1. amorphous InGaZnO4 of low density (5.53 g/cm³), O atom (bonded to 1 In, 1 Ga and 1 Zn at 1.79 to 2.06 Å), defect-free, quenched sample 7: r2SCAN (remark: such values missed their lab check; a learned potential made the glass) ¹⁷O C_Q 5.32 MHz, quadrupole asymmetry parameter η 0.67
2. a-SiO$_2$ surface at a coverage of 4.1 OH/nm², gain peak (mostly the wag of CH2 bonded to C and Si) in the infrared difference spectrum (after less before, reacting groups only, field normal to the surface, 20 cm-1 line width) of the step O-H* + Si(nPr)Cl3 → O-Si(nPr)Cl2* + HCl, computational cell 1.5 nm² in area: r2SCAN+rVV10 (remark: such values missed their lab check in r2SCAN+rVV10; one small patch, and a learned potential made the glass; the product may have lower forms) harmonic vibrational frequency 1223 cm⁻¹
3. reaction RuCp2* → Ru(cyclo[CCHCHCHCH])(Cp)* + H* on Ru(0001) precovered with 10.1 O per nm², slab area 1.59 × 10⁻¹⁴ cm² per cell: RPBE//rev-vdW-DF2 (remark: the barrier may be too low, as DFT didn't follow the whole path; any barrier to entering the layer is left out) transition-state level on the energy profile, with the gas-phase reactant as zero 1.10 eV
4. monoclinic HfO$_2$ [P2$_1$/c], S on the O site, on O bonded to 3 Hf at 2.08 Å on average, magnetization 0 μB per cell at charge +6 and 1 μB per cell at charge +5, not the lowest-energy form at charge +6: HISS (remark: it has rearranged away from the named sites; the same atoms are lower as another defect; one charge is never the lowest (negative U); an unsure charge correction; such values missed their lab check) vertical PL energy, conduction band electron captured by the defect at q = +6 2.07 eV
5. β-Si3N4 [P63/m], Ti on Si's site next to interstitial H, charge -2, spin 1/2, about Cs symmetry, nucleus: Ti with 1 H at 1.78 Å and 4 N at 1.93 to 2.07 Å, part of the defect and with the most spin: DD-PBE0 on HSE06 geometries (remark: transition-metal guests' couplings missed their lab check; the orbital term is left out, and may be large) ⁴⁷Ti anisotropic hyperfine coupling b (A∥ = a + 2b) 15.5 MHz